Calculated properties

When BN (cubic, F-43m) is measured, the electron affinity is -0.3 eV. With HSE06, we obtain for a free-standing 2D crystal of hexagonal boron nitride (BN) (No. 187) (number of layers: 1) an E_vac − E_CBM of 1.00 eV.